Cu₂SnS₃(010)/CuGaS₂(110) interface | r2SCAN+rVV10 | work of separation: 1.37 J/m² | shortest interfacial contact distance: 2.25 Å | interface dipole (ID): 0.440 eV
TaO₂(110)/BaPdS₂(010) interface | r2SCAN+rVV10 (remark: this method failed a lab check: work of separation) | work of separation: 1.01 J/m²
Nd(0001)/BeTe(110) interface | r2SCAN+rVV10 (remark: this method failed a lab check: work of separation) | work of separation: 1.49 J/m²
Cu(111)/CaZn₂P₂(0001) interface | r2SCAN+rVV10 (remark: this method failed a lab check: work of separation) | work of separation: 1.68 J/m²